Simulation summary

CuSrTlCl4 (P21/m, no. 11) by r2SCAN+rVV10 -> calculated band gap 2.74 eV
OsKONCl5 (P21/m, no. 11) by r2SCAN+rVV10 -> mean Bader basin volume (K) 21.1 Å³, mean Bader basin volume (Os) 12.9 Å³, mean Bader basin volume (O) 16.6 Å³, mean Bader basin volume (N) 10.9 Å³, mean Bader basin volume (Cl) 29.3 Å³